Simulation summary

hydroxylated monoclinic HfO2(-111) slab carrying 2.3 terminal OH groups, 2.3 bridging OH groups and 2.3 H2O molecules per square nanometer of surface, surface O atom (bonded to 3 Hf, and to Mg of the adsorbate; 1.8 Å below the adsorbate-free surface's top heavy atom) beside the adsorbed product of the step O-H* + MgCp2 → O-Mg(C5H5)* + CpH, coverage 0.76 per nm² | r²SCAN on r²SCAN+rVV10 geometries (remark: the product may have lower forms) | atoms-in-molecules (AIM) charge on O in the ground state -1.38 e | Bader charge on core-ionised O, counting the hole's positive charge -0.83 e
α-cristobalite SiO2(101) with a single-silanol density of 4.9 nm⁻², band of the Si-O stretch of OH bonded to Hf and Si (one mode per cell) at the reacting site after the step O-H* + Hf(OEt)4 → O-Hf(OEt)3* + EtOH, 1.6 nm² cell | r²SCAN+rVV10 (remark: the product may have lower forms) | mean length of the bonds involved in the stretch 1.648 Å | Cartesian spring constant between the bonded atoms along the internuclear axis 22.6 eV/Å²